Simulation summary

antipolar Pbca phase of HfO2 with Eu substituted on 6.25% of the cation sites and 1.56% of the O sites vacant for charge compensation, fully relaxed Hf30Eu2O63 supercell, one special quasi-random structure | r2SCAN+rVV10 (remark: not checked against measurements) | ΔE vs. Pca2_1: -14.8 meV per formula unit